formula & symmetry & system & theory & remark & residual electrical resistivity of the up-spin subband alone (initial moments taken as spin up) [μΩ cm] & spin-down residual resistivity (spin antiparallel to the initial moments) [μΩ cm] \\
\hline
Ni3Al & Pm-3m & randomly placed Al vacancies, 12.0 per 100 lattice sites, or 48% of the Al sites, begun with parallel moments, atoms at rest, averaged over directions & PBEsol + Kubo-Greenwood & any ferromagnetism of this host is weak, and may not be real; the lattice partly rebuilt itself on relaxing; a cell changed shape, which a film might not allow & 75 & 130 \\
Co2Si & #62 & randomly distributed O interstitials, concentration of 3.1 per 100 lattice sites, magnetic moments initialized parallel, no lattice vibrations, isotropic average & PBEsol + Kubo-Greenwood & not checked against measurements; may be somewhat high, as the method gives the perfect crystal a resistivity too; unreliable and perhaps mostly an artifact, as the method gives even the perfect crystal a sizable resistivity; the host has few or slow carriers, so it may be off severalfold; any ferromagnetism of this host is weak, and may not be real & 200 & 350 \\